Computed values

| Formula | System | Method | Remark | Quadrupole coupling C_Q of ¹⁷O [MHz] |
|---|---|---|---|---|
| non-crystalline InGaZnO4 formed by cooling at 3 kelvin per picosecond | O atom (bonded to 2 In, 1 Ga and 1 Zn; 3.01 Å from the defect) at an O vacancy holding two H (charge 0; as two H on metals; the missing O was bonded to 2 In and 1 Ga; nearest metals Ga at 1.9 Å, In at 2.0 Å, In at 2.5 Å, Zn at 3.1 Å and Ga at 3.4 Å) | HSE06 on r2SCAN geometries | such values missed their lab check; a learned potential made the glass | 3.30 |